[r²SCAN] Mg2SnSiN4 (I-42m), -4.5% uniaxial strain along [100]: calculated E_g (direct) = 2.370 eV